Computed values

DFT-r2SCAN gives LaPdAl2Ge (I4mm) a cell volume per atom of 20 Å³/atom. DFT-r2SCAN gives NiMn2Se4 (Fd-3m) an average Bader charge of Ni of 0.52 e, an average Bader charge of Mn of 1.17 e and an average Bader charge of Se of -0.71 e. DFT-r2SCAN predicts that rhombohedral CuNi8Sc3 (R3m) has a volume-normalised absorption cross-section of a small spherical particle in water over 400–700 nm of 17 μm²/μm³ and a volume-normalised absorption cross-section of a small spherical particle in water over 700–1350 nm of 3.9 μm²/μm³. DFT-r2SCAN gives monoclinic BiSc6Sb3As2 (C2/m) an absorptive part of the interband relative permittivity at 0.5 eV of 7.5, an absorptive part of the interband relative permittivity at 0.75 eV of 5.5, an absorptive part of the interband relative permittivity at 1 eV of 13, an absorptive part of the interband relative permittivity at 1.25 eV of 16, an absorptive part of the interband relative permittivity at 1.5 eV of 16 and an absorptive part of the interband relative permittivity at 2 eV of 14. DFT-r2SCAN gives orthorhombic GaCdCsF6 (Imma) an average Bader charge of Cs of 0.95 e, an average Bader charge of Cd of 1.52 e, an average Bader charge of Ga of 2.21 e and an average Bader charge of F of -0.78 e. r²SCAN+rVV10 predicts that Tl2PbThS4 (P2/m) has a me* of 0.40 m0. DFT-r2SCAN gives the 99Ru Mössbauer spectrum of tetragonal Ga5Rh4Ru (P4/mmm) a Ru isomer shift δ (vs. Ru metal) of -0.62 mm/s, a Ru quadrupole coupling constant of 0.31 mm/s, a Vzz(Ru) of 4.01 ×10²¹ V/m² and an electric field gradient asymmetry η at the ruthenium nucleus of 0.00. DFT-r2SCAN gives orthorhombic MnY2B6 (Pbam) a dNN(B–B) of 1.72 Å, a dNN(Mn–B) of 2.31 Å and a dNN(Y–B) of 2.57 Å.